Compound	Space group	Method	Remark	Formation energy [eV/atom]
hexagonal zinc tungsten nitride ZnWN2	P6_3/mmc, no. 194	r2SCAN meta-GGA	-	-0.4
rhombohedral Cd2Hg5S4Se3	R3m, no. 160	PET-OMat-S (machine-learned potential)	-	-0.3
Y2Zr2Se3S3	Pm	rev-vdW-DF2	doubtful: it includes the strain energy of another functional's geometry	-1.8
BaSrZnBi2	Cmc21	GGA-PBEsol	-	-0.7
tetragonal Ti-Ag compound Ti2Ag5	I4/mmm, no. 139	BEEF-vdW	doubtful: it includes the strain energy of another functional's geometry	0.0
trigonal In2Al2NAs3	P3m1, no. 156	HSE06 hybrid DFT	doubtful: it includes the strain energy of another functional's geometry	-0.2
monoclinic silver gold iodide AgAuI4	C2/m, no. 12	r2SCAN+D3(BJ)	-	-0.3
trigonal calcium lead chloride Ca2PbCl6	P-31m, no. 162	r2SCAN+D3(BJ)	-	-2.3
orthorhombic Cr-Zn compound Cr3Zn	Cmmm, no. 65	RPA@r2SCAN	-	0.1
Cu2RhAl3	P4/mmm	HSE06 hybrid DFT	doubtful: it includes the strain energy of another functional's geometry	-0.6
orthorhombic silver aluminum sulfide AgAlS2	Amm2, no. 38	DFT-LDA	doubtful: it includes the strain energy of another functional's geometry	-0.7
Ca2NbBiO6	R3	MACE-MPA-0 (machine-learned potential)	-	-2.6
NbPtCu4	F-43m	PET-MAD-S 1.6 (machine-learned potential)	-	-0.2
tetragonal Cr-Mn compound Cr3Mn4	I4/mmm, no. 139	PET-OMat-S (machine-learned potential)	-	0.0
monoclinic zirconium aluminum carbide Zr2Al2C3	C2/m, no. 12	GGA-PBEsol	-	-0.4
tetragonal yttrium nickel aluminum germanide Y2Ni4AlGe3	P-4m2, no. 115	HSE06 hybrid DFT	-	-0.8